DFT results

With r2SCAN, we obtain for an O vacancy with added 2 F near the interface of SiO2 on Si(001) (model 2) (0.8 Å into the Si from interface 1) (remark: one site in one model; shallow levels aren't counted) a stable charge across the gap of Si of 0.00 e.